Simulation summary

When rutile ruthenium dioxide is calculated with r²SCAN, the N(E) within ~0.4 eV of EF is 0.615 states/eV per atom. When V substituting for Ti in Ti2Rh4Ni2B in I4/mmm (1 in 8) is calculated with r²SCAN+rVV10+SOC, the N(E) within ~0.4 eV of EF is 0.550 states/eV per atom. We ran LDA on Pt9SnZn2 in P4/mmm, no. 123 and found that its N(E) within ~0.4 eV of EF is 0.710 states/eV per atom. When W substituting for Fe in FeIr3 in P4/mmm (1 in 8) is calculated with GGA-PBEsol, the N(E) within ~0.4 eV of EF is 1.006 states/eV per atom, the spin polarization near the Fermi level is 2.09 %, the net spin magnetic moment per cell is 2.641 μ_B and the maximum spin magnetic moment on a single atom is 2.541 μ_B. We ran GGA-PBEsol on a F atom occupying an O lattice site (FO) in scandium monoxide (ScO) in P63/mmc, no. 194 (1 out of 18) and found that its N(E) within ~0.4 eV of EF is 0.344 states/eV per atom. We ran r²SCAN+D3(BJ)-ATM+SOC on a Mg atom occupying a Si lattice site (MgSi) in titanium disilicide (TiSi2) in P3212, no. 153 (1 out of 18) and found that its N(E) within ~0.4 eV of EF is 0.458 states/eV per atom. We ran r²SCAN on a Pt atom occupying a Ni lattice site (PtNi) in nickel diselenide (NiSe2) in I41/amd, no. 141 (1 out of 8) and found that its N(E) within ~0.4 eV of EF is 0.384 states/eV per atom. We ran GGA-PBEsol on neutral antisite Sn on the Nb sublattice (SnNb) (14-fold site) in FeNb6Sn2 in P31m, no. 157 (27 atoms per supercell) and found that its N(E) within ~0.4 eV of EF is 0.755 states/eV per atom. We ran HLE17 on Ir5Ti6 in Cmmm, no. 65 and found that its N(E) within ~0.4 eV of EF is 1.144 states/eV per atom. We ran N12 on neutral antisite Se on the W sublattice (SeW) (site 2 of 2) in MoSe8TaW2 in Cm, no. 8 (24 atoms per supercell) and found that its N(E) within ~0.4 eV of EF is 0.246 states/eV per atom. When a neutral Ni vacancy in Pt2Ni2Cu2Al9 in P-3m1 (45-atom cell) is calculated with r²SCAN, the N(E) within ~0.4 eV of EF is 0.218 states/eV per atom. We ran HSE12s on HfCoAl2 in P4/mmm and found that its N(E) within ~0.4 eV of EF is 0.346 states/eV per atom, its spin polarization near the Fermi level is -8.87 % and its maximum spin magnetic moment on a single atom is 1.890 μ_B.